DFT results

- (110) CeAlSi surface (I41md), 4.4 Å thick layer: PBEsol magnetic moment per atom 0.26 μ_B/atom
- FePdNi (Imm2), (010) surface, 7.0 Å film: PBEsol magnetic moment per atom 1.34 μ_B/atom
- PdCo2 (P-3m1): PBE magnetic moment per atom 1.26 μ_B/atom
- Mn2P2As3Cl3 (P31m): rev-vdW-DF2 magnetic moment per atom 0.87 μ_B/atom
- Cr2SbTe (P-6m2), (11-20) surface, 6.0 Å film: LDA magnetic moment per atom 1.58 μ_B/atom
- TiAuCu2 (P4/mmm): PBE magnetic moment per atom 0.12 μ_B/atom
- ramsdellite MnO2 (Pnma), (001) surface, 9.2 Å film: PBEsol (remark: not the ground state) magnetic moment per atom 1.00 μ_B/atom
- tolbachite (CuCl2) (C2/m), sheet, 3 layers: PBE+D3(BJ) magnetic moment per atom 0.33 μ_B/atom
- CeB6 (cerium hexaboride) (Pm-3m), (111)-oriented surface, 7.1 Å thick layer: LDA magnetic moment per atom 0.05 μ_B/atom
- Co (Fm-3m), (001) surface, 5.2 Å film: revPBE magnetic moment per atom 1.77 μ_B/atom
- ZrCoH3 (zirconium cobalt hydride) (Cmcm), (100)-oriented surface, 5.3 Å thick layer: PBE magnetic moment per atom 0.12 μ_B/atom
- PtCoCuNi5 (I212121): PBE magnetic moment per atom 0.65 μ_B/atom
- MgMn6SnGe5 (P-6m2): LDA magnetic moment per atom 0.91 μ_B/atom
- Na2ReI6 (R-3), ultrathin sheet, 1L: rev-vdW-DF2 magnetic moment per atom 0.33 μ_B/atom
- B2 NiMn (Pm-3m): PBEsol magnetic moment per atom 2.20 μ_B/atom
- (111) L12 MnPt3 surface (Pm-3m), 6.7 Å thick layer: revPBE magnetic moment per atom 1.13 μ_B/atom
- MnFePBr (Pmm2), ultrathin sheet, 2-layer slab: LDA magnetic moment per atom 1.00 μ_B/atom
- HfNi4As2, (001) slab, ca. 8 Å thick, in the ordered crystal's own setting, outermost Ni sites occupied by Co: revPBE magnetic moment per atom 0.42 μ_B/atom
- (110) cubic elpasolite Rb2KCrF6 surface, 6.3 Å thick layer: PBE magnetic moment per atom 0.30 μ_B/atom
- Zr3HfCr2N6 (P-62m): TPSS magnetic moment per atom 0.25 μ_B/atom
- CrPS4 (chromium thiophosphate) (C2/m): r²SCAN magnetic moment per atom 0.50 μ_B/atom
- Co5NiCu2 (P2/m): PBE magnetic moment per atom 1.05 μ_B/atom
- PtNi2 (P21/m): PBE magnetic moment per atom 0.59 μ_B/atom
- (10-10) NiFe surface (R-3m), 5.8 Å thick layer: PBEsol magnetic moment per atom 1.76 μ_B/atom
- bcc Fe (Im-3m), (001) surface, 15.6 Å film: r2SCAN+rVV10 magnetic moment per atom 2.73 μ_B/atom
- (110) B2 HfCo surface (Pm-3m), 13.2 Å thick layer: PBE (remark: not the ground state; doubtful) magnetic moment per atom 0.16 μ_B/atom
- BaMn2P2 (I4/mmm): PBEsol magnetic moment per atom 0.55 μ_B/atom
- Zr4CrN5 (Immm), (010) surface, 6.8 Å film: PBEsol magnetic moment per atom 0.26 μ_B/atom
- VSnS3Se (Cm), ultrathin sheet, 2-layer slab: PBE+D3(BJ) magnetic moment per atom 0.13 μ_B/atom
- La6TiVO12 (P-62m): PBEsol magnetic moment per atom 0.12 μ_B/atom
- (110) CrAu4 surface (I4/m), 4.6 Å thick layer: PBE magnetic moment per atom 0.82 μ_B/atom
- VCrBr5Cl, sheet: PBE magnetic moment per atom 0.62 μ_B/atom